{"compound": "BiSrBa2Na3Sb2", "space_group": "#38", "method": "r²SCAN+rVV10", "shortest Na–Bi bond length [Å]": 3.21, "shortest Na–Sb bond length [Å]": 3.22, "shortest Sr–Bi bond length [Å]": 3.48, "shortest Ba–Sb bond length [Å]": 3.58}
{"compound": "Cd3K2Ge2S8", "space_group": "#5", "method": "r²SCAN+rVV10", "shortest Ge–S bond length [Å]": 2.20, "shortest Cd–S bond length [Å]": 2.43, "shortest K–S bond length [Å]": 3.10}
{"compound": "SnZnTi2", "space_group": "#139", "method": "DFT-r2SCAN", "dNN(Ti–Ti) [Å]": 2.87, "shortest Zn–Sn bond length [Å]": 2.87}
{"compound": "PbRb4O4", "space_group": "#2", "method": "DFT-r2SCAN", "shortest Pb–O bond length [Å]": 2.08, "shortest Rb–O bond length [Å]": 2.74}